Computed values

With HSE06, we obtain for a sheet of WSTe (remark: doubtful) an E_vac − E_CBM of 4.3 eV.